DFT results

r2SCAN gives the (001) surface of SmNi2P2 (I4/mmm) (no spin) a vacuum work function of 2.45 eV.